Computed values

Formula  Space group  System  observed  Functional  Remark  Result
hcp Ru  P63/mmc  -1.5% uniaxial strain along [11-20]  unstrained Ru (hexagonal, P63/mmc): band gap = 0 eV (a metal, no gap)  HSE06  -  calculated energy gap 0.00 eV
Ca₄SbCl₅  Immm  -  -  evGW@r2SCAN  -  calculated direct band gap 3.537 eV
SrBr₂  Fm-3m  fixed BaBr₂ cell  -  revPBE0  without LO-TO splitting  ω_max(Γ) 85 1/cm
TiNbAl  P6₃/mmc  under +3.6% shear between [11-20] and [1-100]  -  HSE06  -  density of states N(E) averaged over approximately EF ± 0.2 eV 0.293 states/eV per atom; E_strain 6.290 meV/atom; shear stress τ 3.410 GPa
PdNi₂ZnCd₂  I4mm  -  -  rev-vdW-DF2  doubtful: it includes the strain energy of another functional's geometry  mixing enthalpy with respect to P4/mmm PdNi₂Zn₃ and P4/mmm PdNi₂Cd₃ 29.71 meV/atom
La2CuC  Immm  on the lattice of La2RuC  -  r²SCAN  -  density of states N(E) averaged over approximately EF ± 0.2 eV 0.697 states/eV per atom; average Fermi velocity 3.416 10⁵ m/s; polarization-averaged intraband plasma energy 3.207 eV; product of resistivity and electron mean free path, averaged over directions 20.52 10⁻¹⁶ Ω m²
BaIn₅  P6/mmm  -  -  PET-OMat-S (machine-learned potential)  -  G_Hill 7.04 GPa; isotropic Young's modulus in the Voigt–Reuss–Hill (VRH) scheme 19.64 GPa; elastic stiffness constant C11 51.88 GPa; elastic stiffness constant C12 47.09 GPa; elastic stiffness constant C13 11.97 GPa; elastic stiffness constant C33 46.92 GPa
AgIrS₂  R-3m  -  -  MGGAC  -  average electron effective mass 0.38 m₀
BeCdSn₂As₄  I-42m  -  -  revTPSS  doubtful: it includes the strain energy of another functional's geometry  formation energy -0.12 eV/atom
FrBiCl₆  R-3  -  -  PET-MAD-S 1.6 (machine-learned potential)  -  elastic stiffness constant C44 2.42 GPa; Poisson's ratio (Voigt–Reuss–Hill average) 0.321; vL (polycrystal) 2.259 km/s; polycrystalline transverse sound velocity 1.159 km/s; elastic Debye temperature θD 122.4 K
TiWVC3  P3m1  -1% biaxial strain in the (10-10) plane  -  PBEsol+SOC  -  density of states N(E) averaged over approximately EF ± 0.2 eV 0.471 states/eV per atom
Cs₂RbRhF₆  R-3  under +2.25% shear between [11-20] and [0001]  -  PBEsol  -  average distance from each atom to its closest neighbor 2.269 Å; minimum distance from Rb to its nearest neighbors 2.592 Å; distance from Rb to its farthest first-shell neighbor 2.660 Å
Cs₂TeCl₄IBr  I4mm  -  -  r²SCAN  -  formation energy -1.43 eV/atom
Fr₂Li₃I₂Br₃  C2/m  -  -  PET-MAD-S 1.6+D3(BJ) (machine-learned potential)  -  bulk modulus K 15 GPa
Ba₄GeS₅  I4  -  -  MS1  doubtful: the cell isn't fully relaxed  formation energy -1.84 eV/atom
Sc₆O  P-31m  -  -  r²SCAN  -  mean atomic volume 21.0 Å^3/atom
BiSbSeTe₂  P2/m  under uniaxial strain of +1.5% in the [010] direction, other dimensions fixed  -  HSE12  -  calculated energy gap 0.63 eV
PbCdSn₂Se₄  Pmmm  -  -  LDA  without LO-TO splitting  ω_max(Γ) 148 1/cm
HfNbSi₂C₄  P3m1  under biaxial strain of -2.25% in the (0001) plane, other dimensions fixed  -  MS2  -  density of states N(E) averaged over approximately EF ± 0.2 eV 0.378 states/eV per atom
ordered Ba₀.₇₅Ca₀.₂₅S  P4/mmm  -  -  r²SCAN  without LO-TO splitting  ω_max(Γ) 285 1/cm
Mo₂P₃  P-6m2  -  -  LAK  -  calculated energy gap 0.00 eV
MnRe2FeB4  Pm  -  -  AM05  doubtful: it includes the strain energy of another functional's geometry  mixing enthalpy with respect to Pm Mn₃FeB₄ and Pm Re₃FeB₄ -7.057 meV/atom
L12 TaRh₃  Pm-3m  under +2.25% shear between [110] and [001]  -  HSE06  -  lowest zone-centre optic mode frequency (negative when imaginary) 118.2 1/cm
ordered Ge₀.₆₂₅Si₀.₃₇₅  R3m  [11-20] axis strained uniaxially by +1.2%  -  HSEsol  -  calculated energy gap 0.86 eV